Computed values

Task: estimate the DFT-r2SCAN result for NRh2Y6 (P2_1/c).
Answer: average Bader volume per Y atom 19.0 Å³, average Bader volume per Rh atom 39.0 Å³ and average Bader volume per N atom 16.1 Å³